Calculated properties

r2SCAN gives interstitial hydrogen in amorphous indium hafnium zinc oxide (In:Hf:Zn = 3:1:2) (total charge 0, r(H–Zn) = 1.72 Å, r(H–In) = 2.13 Å, r(H···O) = 2.23 Å to the nearest O) (remark: a learned potential made the glass) a Bader charge on H of -0.18 e.
r2SCAN predicts that hydrogen diffusing interstitially in TiTaN2 in I41/amd, tetragonal (highest saddle for 3D diffusion, H coordinated by 1 Ti, 1 Ta and 2 N) (remark: the real crystal is probably full of vacancies, unlike this ideal one) has a Bader charge on H of -0.35 e and a QTAIM atomic basin volume of H of 3.2 Å³.